{"compound": "Ba₂LuAg₃O₆", "space_group": "P4/mmm", "method": "SevenNet-l3i5 (machine-learned potential)", "formation energy [eV per atom]": -1.56}
{"compound": "Al₂AsSb", "space_group": "P-4m2", "method": "DFT-PBE", "formation energy [eV per atom]": -0.29}
{"compound": "MnFeNi₆", "space_group": "Fm-3m", "method": "MACE-MPA-0 (machine-learned potential)", "formation energy [eV per atom]": -0.11}
{"compound": "TaC", "space_group": "F-43m", "method": "PET-MAD-S 1.6 (machine-learned potential)", "formation energy [eV per atom]": -0.24, "observed": "TaC (Fm-3m): formation enthalpy -0.75 eV/atom (298 K)"}
{"compound": "Sc₂MnSe₄", "space_group": "Fd-3m", "method": "DFT-PBE", "formation energy [eV per atom]": -1.35}
{"compound": "Mg₄SSeTe₂", "space_group": "P4/mmm", "method": "DFT-PBE", "formation energy [eV per atom]": -0.98}
{"compound": "MoAg", "space_group": "Pm-3m", "method": "PET-OMat-S (machine-learned potential)", "formation energy [eV per atom]": 0.97}
{"compound": "LiCuH₂", "space_group": "R-3m", "system": "relaxed from C2/m", "method": "optB88-vdW", "remark": "doubtful: it includes the strain energy of another functional's geometry", "formation energy [eV per atom]": -0.17}
{"compound": "WMoSSe3", "space_group": "P3m1", "method": "DFT (LDA)", "formation energy [eV per atom]": -0.76}
{"compound": "CdGa2S4", "space_group": "I-4", "method": "PET-MAD-S 1.6 (machine-learned potential)", "formation energy [eV per atom]": -0.88}
{"compound": "SrPbSn₂O₆", "space_group": "I-42m", "method": "AM05", "remark": "doubtful: it includes the strain energy of another functional's geometry", "formation energy [eV per atom]": -1.87}
{"compound": "SrAl₂ZrO₆", "space_group": "R32", "method": "DFT-PBE", "formation energy [eV per atom]": -2.95}
{"compound": "TiW2ZrSi4", "space_group": "Pmm2", "method": "rVV10", "remark": "doubtful: it includes the strain energy of another functional's geometry", "formation energy [eV per atom]": -0.14}
{"compound": "Rb₂Na₄Mn₂O₅", "space_group": "P4₂/mnm", "method": "PBE+U", "formation energy [eV per atom]": -1.54}
{"compound": "PdAuSn₈", "space_group": "C222", "method": "DFT-PBE", "remark": "doubtful: it includes the strain energy of another functional's geometry", "formation energy [eV per atom]": -0.14}
{"compound": "Pb₃SnS₂Se₂", "space_group": "Pmmm", "method": "DFT-PBE", "formation energy [eV per atom]": -0.50}